First-principles data

At the r2SCAN+rVV10 level, a free-standing (101) film of 10 cation layers cut from polar orthorhombic (Pca21) HfO2 (polar axis c, bare) (remark: not checked against measurements; it may have no barrier to the lower form; only metastable; the k-mesh can miss a band edge) shows a depth of the bulk conduction band minimum below the vacuum level of the positive polar face of -0.01 eV and an electron affinity from the bulk CBM at the negative polar surface of 3.55 eV.

According to r2SCAN+rVV10, a free-standing (010) film of 3 cation layers cut from polar orthorhombic (Pca21) Hf0.5Zr0.5O2 (polar axis c, Hf and Zr in alternate planes, bare) (remark: not checked against measurements; it may have no barrier to the lower form; only metastable; the k-mesh can miss a band edge) has a bulk-based electron affinity of the surface with the higher vacuum level of 3.33 eV and an electron affinity from the bulk CBM at the surface with the lower vacuum level of 3.18 eV.

According to r2SCAN+rVV10, an unsupported 8-cation-layer ZrO2 (-101) slab cleaved from the monoclinic P21/c phase (bare 2×1 slab) (remark: not checked against measurements; the k-mesh can miss a band edge) has an electron affinity E_vac − EC (bulk EC, avg. of both faces) of 2.53 eV.